Simulation summary

Calculations on V3Mo2 intermetallic in No. 139 (on the lattice of Ti3Mo2) with HSE06 yield a density of states within about 0.2 eV of the Fermi energy of 0.943 states/eV per atom.
With HSE06+D3(BJ), we obtain for Zr2S2SeTe in No. 156 (+1% biaxial strain in the (0001) plane) a density of states within about 0.2 eV of the Fermi energy of 0.168 states/eV per atom, an E(ε) − E(0) of 2.142 meV/atom and a ⟨σ_∥⟩ (tension positive) of 1.432 GPa.
Calculations on Ru2Cu intermetallic in No. 194 with AM05 yield a density of states within about 0.2 eV of the Fermi energy of 1.136 states/eV per atom.
With PBEsol, we obtain for gamma-titanium aluminide a density of states within about 0.2 eV of the Fermi energy of 0.912 states/eV per atom, a Fermi velocity averaged over the Fermi surface of 3.687 10⁵ m/s, a direction-averaged ω_p of 4.933 eV, a basal-plane Drude plasma energy ħω_p of 5.103 eV, a Drude plasma frequency for light polarized along c of 4.573 eV and a direction-averaged ρλ of 8.627 10⁻¹⁶ Ω m².
With HSE06, we obtain for L10 VIr (+0.5% biaxial strain in the (100) plane) a density of states within about 0.2 eV of the Fermi energy of 0.763 states/eV per atom, a Fermi velocity averaged over the Fermi surface of 5.898 10⁵ m/s, an E(ε) − E(0) of 1.230 meV/atom and a ⟨σ_∥⟩ (tension positive) of 2.882 GPa.
Calculations on AgPtNiZn in I-4m2 (on the lattice of MgPtNiZn) with PBEsol yield a density of states within about 0.2 eV of the Fermi energy of 0.526 states/eV per atom, a Fermi velocity averaged over the Fermi surface of 5.241 10⁵ m/s, a largest atomic spin magnetic moment of 0.000 Bohr magnetons, a direction-averaged ω_p of 6.070 eV, a basal-plane Drude plasma energy ħω_p of 5.739 eV and a Drude plasma frequency for light polarized along c of 6.684 eV.
Calculations on Ca3NiAl3Si2 in P-62m with WC (remark: doubtful) yield a density of states within about 0.2 eV of the Fermi energy of 0.461 states/eV per atom.
Calculations on Pd2CuSn4 intermetallic in No. 166 (+1.8% shear strain between [0001] and [1-100]) with r²SCAN yield a density of states within about 0.2 eV of the Fermi energy of 0.352 states/eV per atom, an E(ε) − E(0) of 0.795 meV/atom and a shearing stress of 0.683 GPa.
Calculations on Zr2Ni2Ga intermetallic in No. 65 (on the lattice of Ti2Ni2Ga) with PBEsol yield a density of states within about 0.2 eV of the Fermi energy of 0.674 states/eV per atom, a direction-averaged ω_p of 4.365 eV and a direction-averaged ρλ of 10.98 10⁻¹⁶ Ω m².
Calculations on Ba2Zn2SiGa in No. 187 with r²SCAN yield a density of states within about 0.2 eV of the Fermi energy of 0.526 states/eV per atom, a direction-averaged ω_p of 3.243 eV, a basal-plane Drude plasma energy ħω_p of 3.947 eV, a Drude plasma frequency for light polarized along c of 0.634 eV, a direction-averaged ρλ of 25.82 10⁻¹⁶ Ω m² and a ρλ figure of merit for basal-plane transport of 17.70 10⁻¹⁶ Ω m².
Calculations on KSrMgIn intermetallic in No. 216 with vdW-DF-cx yield a density of states within about 0.2 eV of the Fermi energy of 0.918 states/eV per atom and a Fermi velocity averaged over the Fermi surface of 4.537 10⁵ m/s.
With PBEsol, we obtain for MgLa2Al in Fm-3m a density of states within about 0.2 eV of the Fermi energy of 0.820 states/eV per atom, a Fermi velocity averaged over the Fermi surface of 2.917 10⁵ m/s, a direction-averaged ω_p of 2.655 eV and a direction-averaged ρλ of 21.86 10⁻¹⁶ Ω m².
With HSE06, we obtain for CaCdSn intermetallic in No. 186 a density of states within about 0.2 eV of the Fermi energy of 0.072 states/eV per atom.
Calculations on InB3P2As2 in No. 8 with rev-vdW-DF2 yield a density of states within about 0.2 eV of the Fermi energy of 0.026 states/eV per atom.
Calculations on TaPd intermetallic in No. 129 (+1.5% biaxial strain in the (001) plane) with HSE06 yield a density of states within about 0.2 eV of the Fermi energy of 0.357 states/eV per atom, a Fermi velocity averaged over the Fermi surface of 6.083 10⁵ m/s, an E(ε) − E(0) of 7.171 meV/atom and a ⟨σ_∥⟩ (tension positive) of 4.501 GPa.
With SCAN, we obtain for Mo2IrNi in I4/mmm a density of states within about 0.2 eV of the Fermi energy of 0.797 states/eV per atom and a Fermi velocity averaged over the Fermi surface of 3.577 10⁵ m/s.